DFT results

crystal  space group  case  functional  remark  static dielectric constant
Zn3CdSSe2Te  P1  -  PBEsol  doubtful  10.9
Cu2ZnSiS4  Pmn21  +1.5% biaxial strain in the (001) plane, other dimensions held  r²SCAN  -  9.0